DFT results

DFT-PBEsol gives the band of the bend of OH bonded to Hf and Si (mixed with the Si-O stretch of OH bonded to Si; one mode per cell) at the reacting site before the step O-H* + O-Hf(OMe)3* → (O)2Hf(OMe)2* + MeOH (earlier: Hf(OMe)4 monomer binds at O-H and loses OMe as MeOH) on a-SiO₂ surface at a coverage of 4.1 OH/nm² (1.5 nm² supercell) (remark: such values missed their lab check in r2SCAN+rVV10; one small patch, and a learned potential made the glass) a harmonic frequency of 884 cm-1.